Calculated properties

Calculations on Al5AgTe8 (C2, #5) with r2SCAN+rVV10 yield a theoretical least direct gap with spin-orbit coupling of 1.05 eV.
With r2SCAN+rVV10, we obtain for RbAlThSe4 (P21/m) an electrons per atom (filled shells, Rb 4p) of 6.0, a band centre from the valence band top (filled shells, Rb 4p) of -10.61 eV, an electrons per atom (filled shells, Al 3p) of 1.7, an electrons per atom (filled shells, Th 6d) of 2.2, an electrons per atom (filled shells, Th 5f) of 0.6 and a band centre from the valence band top (filled shells, Th 5f) of -1.46 eV.
With r2SCAN, we obtain for Ru2V5 (C2/m, #12) a permittivity at 633 nm (ε1) of 5.6 and a permittivity at 633 nm (ε2) of 34.
With r2SCAN, we obtain for AlGa2AgY (I-4m2, #119) an electrons per atom (filled shells, Ga 4p) of 2.5, a band centre from the Fermi level (filled shells, Ga 4p) of -3.28 eV, an electrons per atom (filled shells, Al 3p) of 2.2 and a band centre from the Fermi level (filled shells, Al 3p) of -3.95 eV.